Calculated properties

Cd9Zn2HgS12 (space group Cm, no. 8) was studied in PBE, where its reciprocal of the direction-averaged inverse hole effective mass equals 0.336 m0.